- tetragonal FeAlSi [#107], V<sub>Si</sub> (q = 0), 27-atom cell: OFR2 density of states within about 0.4 eV of the Fermi level 0.247 states/eV per atom, spin polarisation near the Fermi level 61.11 %, net spin moment of the cell 5 μB, largest spin moment on one atom 0.817 μB
- trigonal Y<sub>3</sub>Ag<sub>2</sub>Al [#164], V<sub>Ag</sub> (q = 0), 36-atom cell, from the pure elements: DFT (PBEsol) defect formation energy 1.30 eV
- rhombohedral NiTe (nickel monotelluride) [#160]: r2SCAN meta-GGA density of states within about 0.4 eV of the Fermi level 0.520 states/eV per atom
- tetragonal Sr<sub>2</sub>Cu<sub>4</sub>Ga<sub>3</sub>Sn [#115], Pd<sub>Cu</sub> (site 3 of 3), 12.5% Pd: BEEF-vdW density of states within about 0.4 eV of the Fermi level 0.471 states/eV per atom
- rhombohedral YbBO<sub>3</sub> (ytterbium orthoborate) [#167], V<sub>Yb</sub> (q = 0), 40-atom cell: DD-PBE0 (remark: 4f levels left out; 4f moments left out) calculated widest gap near the Fermi level 5.962 eV, calculated gap between filled and empty levels 0.000 eV, net spin moment of the cell 3 μB, largest spin moment on one atom 0.363 μB
- (110)-oriented tetragonal CdSn<sub>3</sub>Se<sub>4</sub> surface [#123], 14.7 Å film: r2SCAN+SOC (remark: doubtful: it includes the strain energy of another functional's geometry) surface energy 0.20 J/m2
- Y<sub>6</sub>C<sub>2</sub>NTe<sub>3</sub>, (010) slab, about 11 Å thick ({11-20} on the underlying hexagonal axes), with Se for the outermost Te: HSE06 hybrid DFT density of states within about 0.2 eV of the Fermi level 0.369 states/eV per atom
- (100)-oriented tetragonal FeNbGe<sub>2</sub> surface [#129], 5.4 Å film: PBEsol+DMFT largest lasting moment of a d shell in the paramagnet 1.725 μB, largest instantaneous moment of a d shell 2.304 μB, mass enhancement of the quasiparticles 3.319